Simulation summary

Crystal  System  Method  Remark  E_c − ε(+1/-1) [eV]
F_O in low-density a-InGaZnO₄ (5.53 g/cm³)  O site, defect-free cell: d(O–Zn) = 1.82 Å, d(O–Ga) = 1.90 Å, d(O–In) = 2.21, 2.49 Å  HSE06  a learned potential made the glass; not checked against measurements; one site in one model; includes a lasting rearrangement of the glass  -0.41